reaction Ru(acac)2(CO)2* → Ru(CH3C(O)CC(CH3)O)(acac)(CO)2* + H* on Ru/Si-terminated CsCl-type RuSi(110), acac: acetylacetonate / harmonic transition-state theory on r2SCAN+rVV10//rev-vdW-DF2 (remark: the same calculation in rev-vdW-DF2 missed its lab check on barriers) / log10 of the rate constant of the forward reaction in s⁻¹ at 200 °C 3.7 / log10 of the rate constant of the forward reaction in s⁻¹ at 300 °C 5.1 / log10 of the rate constant of the forward reaction in s⁻¹ at 400 °C 6.1 / log10(k$_{rev}$/s⁻¹) at 300 °C, per site at unit coverages -4.0 / log₁₀ of the surface reaction probability per collision from the gas phase at 300 °C -5.5
rearranged form of amorphous Al2O3 with OH, after replacing 1.8 OH per nm² by Br, reaction OH(surface) + 1/2 Br2(g) → Br(surface) + 1/2 O2(g) + 1/2 H2(g), 1.11 nm² cell / HSE06//r2SCAN+rVV10 (remark: not checked against measurements; a rebuilt layer, which a real surface needn't reach; one patch of a glass that a learned potential made) / average reaction energy from zero to this coverage 1.74 eV
gas-phase reaction Sn(SiH3)Cl3 → SnCl3 + SiH3 / a collision-limit estimate on ωB97M(2)//PBE0-D3(BJ) (remark: not checked against measurements) / log₁₀ of the upper-bound high-pressure-limit rate coefficient in s⁻¹ at 200 °C -11.9 / log₁₀ of the upper-bound high-pressure-limit rate coefficient in s⁻¹ at 300 °C -6.6 / log₁₀ of the upper-bound high-pressure-limit rate coefficient in s⁻¹ at 400 °C -2.8
TiN (100), bare, reaction Ru(chd)(CO)3 → Ru(chd)(CO)2* + CO* (Ru(chd)(CO)3 = tricarbonyl(1,3-cyclohexadiene)ruthenium) at a full inhibitor layer of acetylacetone (enol) (bound by Hacac → C5H7O2* + ½ H2; 3.4 per nm²), surface cell area 1.78 nm², p = 10 Pa / transition-state theory on r2SCAN+rVV10 (remark: not checked against measurements; from a constrained structure, not a true saddle; its electronic state is in doubt; with estimated vibrations) / k$_B$ T² d ln k/dT for the reaction from the adsorbed state at 250 °C 3.11 eV / log10 of the attempt frequency for reaction from the adsorbed state in s⁻¹ at 250 °C 11.3 / log10(k/s⁻¹) from the adsorbed state at 250 °C -18.6
carborundum (P6$_3$mc), shear displacement of 1/3[-1100] across the (0001) slip plane, 4H polytype, glide set, p = 2×10²⁰ cm⁻³ (free holes) / LDA on r2SCAN geometries (remark: not checked against measurements) / unstable stacking energy, atoms relaxed only perpendicular to the fault plane 2970 mJ/m² / generalized stacking fault energy (GSFE) at the end of the slip path, relaxed only normal to the fault plane 17.6 mJ/m²
wurtzite Al$_{0.75}$Sc$_{0.25}$N alloyed with Ga at 50% of the cation sites, cell and ions relaxed to zero stress, single Ga$_{24}$Sc$_{12}$Al$_{12}$N$_{48}$ SQS cell / r²SCAN / static relative permittivity ε$_r$ normal to c at constant strain 9.99 / ε$_∥$(0) for E ∥ c at fixed strain 12.25
amorphous SiO$_2$ surface with an OH density of 4.1 nm⁻², Mo(CO)6 adsorbed on a full inhibitor layer of butyltrihydroxysilane (bound by Si(nBu)(OH)3 + H* → SiC4H11O2* + H2O; 2.8 per nm²), less one molecule per cell,, supercell area of 1.45 nm² / transition-state theory on ωB97M-V//r2SCAN+rVV10 (remark: not checked against measurements; one patch of a glass that a learned potential made; the slab has a lower form; with estimated vibrations) / Arrhenius activation energy of molecular desorption at 250 °C 0.75 eV / log10 of the rate constant for non-dissociative desorption in s⁻¹ at 150 °C 7.4 / log10 of the rate constant for non-dissociative desorption in s⁻¹ at 250 °C 9.2 / log10 of the rate constant for non-dissociative desorption in s⁻¹ at 350 °C 10.3
near-interface oxygen vacancy in a-ZrO$_2$/a-SiO$_2$, 1.5 Å into the amorphous SiO2 from interface 1, total charge +1, reaction: H in the O vacancy → the vacancy + H on a nearby anion / r²SCAN (remark: one path at one site in one model; may include a change elsewhere in the stack; not checked against measurements) / forward activation energy 2.51 eV / E$_a$,rev 0.43 eV / energy difference between final and initial states, E$_f$ − E$_i$ 2.08 eV
N dangling bond bonded to three Ga, close to the interface of SiO$_2$ on polar Al$_{0.25}$Ga$_{0.75}$N faces, 1.0 Å into the Al0.25Ga0.75N from interface 2, the N face, (000-1), of Al0.25Ga0.75N against SiO2, total charge 0, reaction: N• + H2 → N-H + H / HSE06 + transition-state theory with a kT/h prefactor (remark: one path at one site in one model; not checked against measurements) / decadic logarithm of the forward rate constant in 1/s, corrected for zero-point energy, at 125 °C 9.2 / decadic logarithm of the forward rate constant in 1/s, corrected for zero-point energy, at 400 °C 10.9 / log10 of the backward rate constant in s⁻¹, including ZPE correction, at 125 °C 1.3 / log10 of the backward rate constant in s⁻¹, including ZPE correction, at 400 °C 6.3
H$_2$S adsorption on fluorinated bixbyite Y$_2$O$_3$(111), bridging F coverage 3.1 nm⁻², molecular adsorbate, areal density 0.52 nm⁻² / RPBE-D3//r2SCAN+rVV10 (remark: not checked against measurements; at best metastable, as a reacted form is lower in r2SCAN+rVV10) / adsorption energy, negative when adsorption is favourable -0.64 eV
amorphous In-Zn oxide (In:Zn = 1:5), In atom (neighbours O at 2.12, 2.13, 2.13, 2.17 and 2.21 Å; nearest metal In at 3.07 Å; 3.92 Å from the defect) at an O vacancy (charge +1; the missing O was bonded to 1 In and 3 Zn; nearest metals Zn at 1.7 Å, Zn at 2.3 Å, Zn at 2.4 Å, In at 2.6 Å and Zn at 3.3 Å) / LAK on r2SCAN geometries (remark: not checked against measurements; a learned potential made the glass; the isotropic part lacks core polarization; this form is never the stable one in HSE06) / isotropic hyperfine interaction with the indium-115 nucleus 27.1 MHz / smallest-magnitude principal value of the ¹¹⁵In hyperfine tensor 24.2 MHz / A$_{mid}$(¹¹⁵In) (hyperfine principal value of intermediate magnitude) 25.0 MHz / ¹¹⁵In hyperfine interaction along the principal axis of strongest coupling 32.0 MHz
bare TiN(100) vs. amorphous SiO$_2$ (4.1 OH nm⁻²), initial uptake of tricarbonyl(trimethylenemethane)ruthenium after the inhibitor CF3COOH (100 Pa; a full layer wherever it stays), at 10 Pa precursor / transition-state theory on rev-vdW-DF2//r2SCAN+rVV10 (no better than guessing on published processes) (remark: this method missed its lab check on sticking probabilities; first steps on ideal surfaces, not a film's selectivity; one patch of a glass that a learned potential made; the limits are for a further step that takes 1 s or no time; the reference surface relaxed to a lower form; the slab has a lower form; this approach missed its lab check on selectivity; uptake on TiN(100) may be too low) / lower limit of log10(uptake rate on TiN(100) / uptake rate on SiO$_2$) at 250 °C -56.0 / lower limit of log10(uptake rate on TiN(100) / uptake rate on SiO$_2$) at 350 °C -47.1 / log10 of the TiN(100)/SiO$_2$ uptake rate ratio, upper limit, at 250 °C -53.6 / log10 of the TiN(100)/SiO$_2$ uptake rate ratio, upper limit, at 350 °C -43.1